{"formula": "tetragonal Nb3Si2", "sg": "P4/mbm", "case": "(100) surface plane, 16.8 Å film", "xc": "r²SCAN", "DOS near EF (about ±0.2 eV) [states/eV per atom]": 0.595}
{"formula": "orthorhombic CaMn4Al8", "sg": "Immm", "case": "neutral Ca on the Al site (12-fold site), 26-atom cell, from the pure elements", "xc": "DFT-LDA", "remark": "doubtful: it includes the strain energy of another functional's geometry", "E_f [eV]": 2.87}
{"formula": "cubic Laves phase LaAl2", "sg": "Fd-3m", "xc": "HSE", "DOS near EF (about ±0.4 eV) [states/eV per atom]": 0.446}
{"formula": "triclinic AsNbO4", "sg": "P-1", "xc": "SevenNet-0+D3(BJ) (machine-learned potential)", "remark": "without LO-TO splitting", "highest optical phonon frequency at Γ [cm⁻¹]": 770}
{"formula": "tetragonal TiAl", "sg": "I41/amd", "case": "(001) surface plane, 6.6 Å film", "xc": "r²SCAN", "DOS near EF (about ±0.2 eV) [states/eV per atom]": 0.923}
{"formula": "orthorhombic FeSeO4", "sg": "Pmn21", "xc": "PET-OMat-S (machine-learned potential)", "remark": "not the ground state", "V/N [Å^3/atom]": 12.9}
{"formula": "Mg2Cd8S6TeSe3", "sg": "Pm", "xc": "PBEsol+D3(BJ)", "remark": "doubtful: it includes the strain energy of another functional's geometry", "ΔHf [eV atom⁻¹]": -0.66}
{"formula": "monoclinic HfSn3O8", "sg": "Cm", "case": "Nb incorporated on the Sn sublattice (site 1 of 3), 1 in 9", "xc": "r²SCAN", "remark": "doubtful: a missing or small moment may come from starting with too little spin, or none", "substitutional energy [eV]": -2.01}